{"compound": "Ti₂Si₂MoC₅", "space_group": "R3m, No. 160", "system": "Ga_Si (site 2 of 2), 1 in 8", "method": "DFT-HSE06", "D(E) averaged from about 0.4 eV below to about 0.4 eV above EF [states/eV per atom]": 0.220}
{"compound": "Sr₂ScIr₄Ge₃", "space_group": "P-4m2, No. 115", "method": "DFT-HSE06", "D(E) averaged from about 0.4 eV below to about 0.4 eV above EF [states/eV per atom]": 0.350}
{"compound": "CaMg₅La₂", "space_group": "C2/m, No. 12", "system": "La_Ca⁰, 32-atom cell", "method": "DFT-PBEsol", "D(E) averaged from about 0.4 eV below to about 0.4 eV above EF [states/eV per atom]": 0.868}
{"compound": "Ti₂NbCo₃", "space_group": "Imma, No. 74", "method": "DFT (LDA)", "D(E) averaged from about 0.4 eV below to about 0.4 eV above EF [states/eV per atom]": 0.867}
{"compound": "ZrNi₃Ge₂", "space_group": "P6₃/mmc, No. 194", "method": "DFT (LDA)", "D(E) averaged from about 0.4 eV below to about 0.4 eV above EF [states/eV per atom]": 0.644}
{"compound": "Ba₂CaBiO₆", "space_group": "R-3, No. 148", "system": "V_O⁰, 30-atom cell", "method": "v2-sregTM", "D(E) averaged from about 0.4 eV below to about 0.4 eV above EF [states/eV per atom]": 0.619}
{"compound": "Mg₂ScCu", "space_group": "C2/m, No. 12", "method": "DFT-r2SCAN", "D(E) averaged from about 0.4 eV below to about 0.4 eV above EF [states/eV per atom]": 0.631}
{"compound": "Re₃As₇", "space_group": "Im-3m, No. 229", "system": "Sb_As (next to 1 As and 3 Re), 1 in 28", "method": "DFT-PBEsol", "D(E) averaged from about 0.4 eV below to about 0.4 eV above EF [states/eV per atom]": 0.469}
{"compound": "Ti₄C₃N", "space_group": "Pm-3m, No. 221", "method": "AM05", "D(E) averaged from about 0.4 eV below to about 0.4 eV above EF [states/eV per atom]": 0.254}
{"compound": "TiPtTe4", "space_group": "P-3m1", "method": "DFT-r2SCAN", "D(E) averaged from about 0.4 eV below to about 0.4 eV above EF [states/eV per atom]": 0.470}
{"compound": "Si₇C₃", "space_group": "Cm, No. 8", "system": "Sb_Si (site 4 of 7), 1 in 21", "method": "GFN1-xTB (tight binding)", "D(E) averaged from about 0.4 eV below to about 0.4 eV above EF [states/eV per atom]": 0.141}
{"compound": "beta-wolfram", "system": "Ag_W (14-fold site), 12.5% Ag", "method": "OFR2", "D(E) averaged from about 0.4 eV below to about 0.4 eV above EF [states/eV per atom]": 0.682}
{"compound": "ScCu₂O₄", "space_group": "I4₁/a, No. 88", "method": "DFT-PBEsol", "D(E) averaged from about 0.4 eV below to about 0.4 eV above EF [states/eV per atom]": 0.413, "spin polarisation in the vicinity of the Fermi level [%]": 27.72, "maximum site-projected spin moment [Bohr magnetons]": 0.227}
{"compound": "In₃Te₄", "space_group": "R-3m, No. 166", "system": "Sb_In (site 1 of 2), 1 in 12", "method": "DFT (LDA)", "D(E) averaged from about 0.4 eV below to about 0.4 eV above EF [states/eV per atom]": 0.292}
{"compound": "La₂AgCu₃", "space_group": "Fmmm, No. 69", "system": "Au_Ag, 1 in 6", "method": "N12", "D(E) averaged from about 0.4 eV below to about 0.4 eV above EF [states/eV per atom]": 0.810}
{"compound": "NbP", "space_group": "P21/m", "method": "DFT-r2SCAN", "D(E) averaged from about 0.4 eV below to about 0.4 eV above EF [states/eV per atom]": 0.490}
{"compound": "MnAl", "space_group": "Pm-3m", "system": "Be substituting for Al, 1 in 16", "method": "vdW-DF-cx", "D(E) averaged from about 0.4 eV below to about 0.4 eV above EF [states/eV per atom]": 1.132, "spin polarisation in the vicinity of the Fermi level [%]": -53.14, "total spin moment per cell [Bohr magnetons]": 33.03, "maximum site-projected spin moment [Bohr magnetons]": 2.200}
{"compound": "dihafnium silicide", "space_group": "I4/mcm, No. 140", "system": "Na_Hf, 1 in 16", "method": "mBEEF", "D(E) averaged from about 0.4 eV below to about 0.4 eV above EF [states/eV per atom]": 0.601}
{"compound": "VIr6Rh", "space_group": "P4/mmm", "system": "neutral H interstitial, 32-atom cell", "method": "HISS", "D(E) averaged from about 0.4 eV below to about 0.4 eV above EF [states/eV per atom]": 0.599}
{"compound": "Y₂Pd₃ZnSi₄", "space_group": "P-4m2, No. 115", "system": "Co_Pd (4-fold site), 1 in 12", "method": "DFT-r2SCAN", "D(E) averaged from about 0.4 eV below to about 0.4 eV above EF [states/eV per atom]": 0.339}
{"compound": "Sr2Ti2Bi2OF2", "space_group": "Fmmm", "method": "r2SCAN+D3(BJ)+SOC", "D(E) averaged from about 0.4 eV below to about 0.4 eV above EF [states/eV per atom]": 0.319}
{"compound": "Ru₃Pt₅Al₈", "space_group": "Pm-3m, No. 221", "method": "HSEsol", "remark": "doubtful", "D(E) averaged from about 0.4 eV below to about 0.4 eV above EF [states/eV per atom]": 0.254}
{"compound": "La₂ZnO₂", "space_group": "I4/mmm, No. 139", "method": "DFT-r2SCAN", "D(E) averaged from about 0.4 eV below to about 0.4 eV above EF [states/eV per atom]": 0.512}
{"compound": "Ba₂Au₄ZnGa₃", "space_group": "C222, No. 21", "method": "vdW-DF-cx", "D(E) averaged from about 0.4 eV below to about 0.4 eV above EF [states/eV per atom]": 0.523}
{"compound": "Yb₃Pt₄", "space_group": "R-3, No. 148", "system": "V_Pt⁰ (site 2 of 3), 28-atom cell", "method": "DFT-r2SCAN", "remark": "doubtful: the average over energy may be far from the value at the Fermi level itself, and can even change the other way", "D(E) averaged from about 0.4 eV below to about 0.4 eV above EF [states/eV per atom]": 6.810}
{"compound": "Be17Zr2", "space_group": "R-3m", "system": "Na substituting for Zr, 1 in 4", "method": "DFT-HSE06", "D(E) averaged from about 0.4 eV below to about 0.4 eV above EF [states/eV per atom]": 0.142}
{"compound": "La₃Pd₄Ge₄", "space_group": "C2/m, No. 12", "method": "rev-vdW-DF2", "D(E) averaged from about 0.4 eV below to about 0.4 eV above EF [states/eV per atom]": 0.645}
{"compound": "LaY₂In₉", "space_group": "P4/mmm, No. 123", "system": "Zr_Y, 1 in 4", "method": "DFT-PBEsol", "D(E) averaged from about 0.4 eV below to about 0.4 eV above EF [states/eV per atom]": 0.434}
{"compound": "SrRh₂Ga₂", "space_group": "I4/mmm, No. 139", "system": "V_Ga⁰, 25-atom cell", "method": "r2SCAN+SOC", "D(E) averaged from about 0.4 eV below to about 0.4 eV above EF [states/eV per atom]": 0.339}
{"compound": "Co₂NiCu₃", "space_group": "P3m1, No. 156", "method": "r2SCAN+rVV10", "D(E) averaged from about 0.4 eV below to about 0.4 eV above EF [states/eV per atom]": 0.685, "spin polarisation in the vicinity of the Fermi level [%]": -54.56, "maximum site-projected spin moment [Bohr magnetons]": 1.961}
{"compound": "LaScC", "space_group": "Pmmn", "system": "Ba substituting for La, 1 in 12", "method": "MS-PBEl", "D(E) averaged from about 0.4 eV below to about 0.4 eV above EF [states/eV per atom]": 0.831}
{"compound": "VMo₄Si₁₀", "space_group": "I4/mmm, No. 139", "system": "As_Si (site 1 of 5), 5% As", "method": "DFT-r2SCAN", "D(E) averaged from about 0.4 eV below to about 0.4 eV above EF [states/eV per atom]": 0.166}